The (110) surface of MgSiAsP (space group I212121) was studied in r²SCAN, where its γ_surf equals 0.8 J m-2.

The (001) face of tetragonal Nb8Co8HgSr15O48 (space group I-4, No. 82) (no spin) was studied in r²SCAN+U, where its γ_surf equals 1.3 J m-2.

The (01-12) surface of Pd6Te (space group R-3m) was studied in r²SCAN, where its γ_surf equals 1.2 J m-2.

The (111) face of monoclinic zirconium tin oxide ZrSnO4 (space group P2/c, No. 13) was studied in r²SCAN, where its γ_surf equals 1.3 J m-2.

Within r²SCAN, the (110) face of cubic lithium platinum boride Li2Pt3B (space group P4332, No. 212) is found to have a γ_surf of 1.3 J m-2.

Within r²SCAN+rVV10, the (331) face of cubic lithium palladium antimonide Li2PdSb (space group F-43m, No. 216) is found to have a γ_surf of 0.9 J m-2.

The (0001) face of rhombohedral Bi2GeTe4 (space group R3m, No. 160) was studied in r²SCAN+D4, where its γ_surf equals 0.1 J m-2.

Within r²SCAN, the (010) surface of Hf5ZrN3 (space group C2/m) is found to have a γ_surf of 2.3 J m-2.

Within r²SCAN+rVV10, the (101) face of orthorhombic magnesium boride MgB4 (space group Pnma, No. 62) is found to have a γ_surf of 2.3 J m-2.

Within r²SCAN, the (211) face of chalcopyrite SnBeP2 (remark: may be polar) is found to have a γ_surf of 1.0 J m-2.

Within r²SCAN, the (10-12) surface of Mg5NbRh6 (space group P-3m1) is found to have a γ_surf of 2.0 J m-2.

The (102) surface of HfGeS3 (space group Pnma) was studied in r²SCAN+rVV10, where its γ_surf equals 0.2 J m-2.

The (100) face of monoclinic barium silver telluride Ba2Ag2Te3 (space group C2/m, No. 12) was studied in r²SCAN, where its γ_surf equals 0.3 J m-2.

Within r²SCAN, the (010) face of orthorhombic DyMnOs intermetallic (space group Cmcm, No. 63) is found to have a γ_surf of 1.7 J m-2.

The (001) face of monoclinic lead copper oxide PbCu2O2 (space group C2/c, No. 15) was studied in r²SCAN, where its γ_surf equals 0.7 J m-2.

The (010) surface of AlSbO4 (space group Cmmm) was studied in r²SCAN, where its γ_surf equals 0.8 J m-2.

The (011) face of orthorhombic yttrium aluminum telluride Y7Al2Te2 (space group Imm2, No. 44) was studied in r²SCAN, where its γ_surf equals 0.8 J m-2.

Within r²SCAN, the (100) face of tetragonal Co14Cu intermetallic (space group P42/mnm, No. 136) is found to have a γ_surf of 2.4 J m-2.

Within r²SCAN+rVV10, the (001) face of tetragonal magnesium manganese telluride MgMnTe2 (space group P-4m2, No. 115) is found to have a γ_surf of 0.6 J m-2.

Within r²SCAN, the (10-14) face of trigonal ScMg2Au3 intermetallic (space group P-3m1, No. 164) is found to have a γ_surf of 1.0 J m-2.

Within r²SCAN+rVV10, the (0001) surface of Ba2PBr (space group R-3m) is found to have a γ_surf of 0.5 J m-2.

Within r²SCAN, the (30-32) face of hexagonal niobium aluminum boride Nb2AlB6 (space group P6/mmm, No. 191) is found to have a γ_surf of 1.8 J m-2.

The (109) face of tetragonal Mn4Fe2Ga3 intermetallic (space group I4/mmm, No. 139) was studied in r²SCAN, where its γ_surf equals 1.3 J m-2.

The (130) face of monoclinic cesium aluminum selenide CsAlSe2 (space group C2/c, No. 15) was studied in r²SCAN+rVV10, where its γ_surf equals 0.3 J m-2.

Within r²SCAN+rVV10, the (112) face of tetragonal Nb5Si2As (space group I4/mcm, No. 140) is found to have a γ_surf of 2.4 J m-2.

The (210) face of C15 W2Zr was studied in r²SCAN, where its γ_surf equals 3.3 J m-2.

The (111) face of cubic Na2Sr6Ni intermetallic (space group Fm-3m, No. 225) (no spin) was studied in r²SCAN, where its γ_surf equals 0.3 J m-2.

The (001) face of monoclinic indium vanadium oxide InVO2 (space group C2/m, No. 12) was studied in r²SCAN, where its γ_surf equals 0.5 J m-2.

Within r²SCAN, the (100) face of orthorhombic lithium strontium antimonide LiSrSb (space group Pnma, No. 62) is found to have a γ_surf of 0.7 J m-2.

The (71-2) face of monoclinic copper mercury indium sulfide Cu2HgIn2S5 (space group Cm, No. 8) was studied in r²SCAN+rVV10, where its γ_surf equals 0.6 J m-2.

The (110) face of tetragonal Ta3Tc intermetallic (space group P4/mmm, No. 123) was studied in r²SCAN, where its γ_surf equals 3.0 J m-2.

The (221) surface of Ag3PO4 (space group P-43n) was studied in r²SCAN (remark: may be polar), where its γ_surf equals 0.6 J m-2.